First-principles data

formula	symmetry	system	method	remark	result
PtPdAgGa	P4mm	neutral Ga vacancy, 32-atom cell, from the pure elements	r²SCAN	doubtful	formation energy E_f 1.66 eV
monoclinic Cu2HgIn2S5 (010) surface	Cm	5.9 Å film	r²SCAN+rVV10	-	VBM depth below vacuum 4.90 eV